First-principles data

When VOF (space group Cmmm, No. 65) is calculated with hybrid DFT (HSE06), the calculated lowest direct bandgap is 1.82 eV.

We ran hybrid DFT (HSE06) on CuBr-IV (space group P4/nmm) and found that its calculated lowest direct bandgap is 2.52 eV. As measured, CuBr (F-43m) has a band gap of 2.94 eV (298 K).

When La3O4Br (space group Cmcm) is calculated with r2SCAN+rVV10, the calculated lowest direct bandgap is 4.31 eV.

When BaCdOS (space group Pnma) is calculated with hybrid DFT (HSE06), the calculated lowest direct bandgap is 3.06 eV.

When AgMnCl$_{3}$ (space group R3c, No. 161) is calculated with DFT (r2SCAN), the calculated lowest direct bandgap is 3.40 eV.

When Cs3AuTe (space group P4/nmm) is calculated with DFT-PBE, the calculated lowest direct bandgap is 1.72 eV.

We ran DFT-PBE on CsI (space group R-3) and found that its calculated lowest direct bandgap is 3.89 eV. In the lab, CsI (B2 (CsCl type), Pm-3m) shows a band gap of 6.4 eV (at zero pressure).

We ran hybrid DFT (HSE06) on NbS$_{2}$Cl$_{2}$ (space group C2/m, No. 12) and found that its calculated lowest direct bandgap is 2.40 eV.

When Na$_{2}$DyInSe$_{4}$ (space group R$\bar{3}$m, No. 166) is calculated with hybrid DFT (HSE06) (remark: 4f levels left out), the calculated lowest direct bandgap is 2.41 eV.

We ran hybrid DFT (HSE06) on orthorhombic LiGaS$_{2}$ and found that its calculated lowest direct bandgap is 4.25 eV. Experimentally, LiGaS2 (Pna21) has a band gap of 4.15 eV.

We ran r2SCAN+U on Fe$_{3}$V$_{3}$Mo$_{2}$O$_{18}$ (space group P3, No. 143) and found that its calculated lowest direct bandgap is 2.37 eV.

We ran DFT (r2SCAN) on Ba$_{2}$P$_{7}$I (space group P2$_{1}$/m, No. 11) and found that its calculated lowest direct bandgap is 2.16 eV.

We ran DFT (r2SCAN) on delafossite CuFeO$_{2}$ and found that its calculated lowest direct bandgap is 0.76 eV.

When K$_{3}$Sc$_{2}$Bi$_{3}$ (space group Pmmn, No. 59) is calculated with hybrid DFT (HSE06), the calculated lowest direct bandgap is 1.31 eV.

When SrH2 (space group P63/mmc) is calculated with r2SCANh, the calculated lowest direct bandgap is 4.10 eV, the density ρ is 3.58 g/cm3 and the energy above the convex hull of competing phases is 46 meV atom⁻¹. As measured, SrH2 (distorted PbCl2 type, Pnma) has a density of 3.27 g/cm³.

We ran r2SCANh on BaCaTh$_{2}$O$_{6}$ (space group Pmc2$_{1}$, No. 26) and found that its calculated lowest direct bandgap is 5.49 eV, its calculated SOC-corrected band gap is 5.07 eV, its density ρ is 7.22 g/cm3 and its energy above the convex hull of competing phases is 119 meV atom⁻¹.

When Cs$_{2}$BaGe$_{4}$ (space group I4/mcm, No. 140) is calculated with hybrid DFT (HSE06), the calculated lowest direct bandgap is 0.23 eV.

When AuAsTe (space group P212121) is calculated with r2SCAN+D4, the calculated lowest direct bandgap is 0.74 eV.

When BaAg$_{2}$Te$_{2}$ (space group I4/mmm, No. 139) is calculated with HSEsol, the calculated lowest direct bandgap is 1.28 eV and the density ρ is 7.16 g/cm3.

We ran r2SCANh on ZnHfTeO$_{6}$ (space group P4$_{2}$nm, No. 102) and found that its calculated lowest direct bandgap is 4.17 eV and its density ρ is 7.45 g/cm3.

We ran r2SCAN+U on BaMn$_{3}$O$_{4}$ (space group Pmn2$_{1}$, No. 31) and found that its calculated lowest direct bandgap is 1.45 eV.

We ran hybrid DFT (HSE06) on BaAg2O2 (space group I41/amd) and found that its calculated lowest direct bandgap is 3.09 eV and its density ρ is 6.79 g/cm3.

When TlLaF6 (space group C2) is calculated with DFT-PBEsol, the calculated lowest direct bandgap is 2.60 eV.

We ran hybrid DFT (HSE06) on LuCuTe$_{2}$ (space group P2$_{1}$/m, No. 11) and found that its calculated lowest direct bandgap is 1.26 eV.